First-principles data

The reaction S-S + HBr → S-Br + H-S of one molecule with one S-S bond in amorphous GeS2 (at one 2.06 Å bond picked for a low transition state, with the attacked S bonded to 1 S and 1 Ge, and the leaving S to 2 S at an angle of 107° to the bond, at the transition state) was studied in r²SCAN+rVV10 (remark: a learned potential made the glass; the highest of 3 saddles; a higher saddle may lie on the way), where its Bader charge of the attacked S equals -0.26 e, its Bader charge of the leaving S equals 0.22 e, its Bader charge of the molecule's Br equals -0.55 e and its Bader charge of the transferred H equals 0.17 e.